According to r2SCAN ΔSCF on r2SCAN+rVV10 geometries, a surface Hf atom (bonded to 5 O, and to 2 Cl of the adsorbate; 0.8 Å below the adsorbate-free surface's top heavy atom) beside intact adsorbed Si2Cl6 on clean (001) face of HfO<sub>2</sub> in the monoclinic phase (areal coverage of 0.95 per square nanometer) (remark: its lab check passed, but had no case like this; the surface is metastable, as it has a lower form; at best metastable, as a reacted form is lower; less sure for a transition metal in a compound) has a Hf 4f7/2 BE shift from the substrate signal of 0.15 eV, an initial-state term of ΔE<sub>B</sub>(Hf 4f7/2) relative to the substrate line of 0.14 eV and a core-hole screening contribution to the Hf 4f7/2 BE shift relative to the substrate signal of 0.01 eV.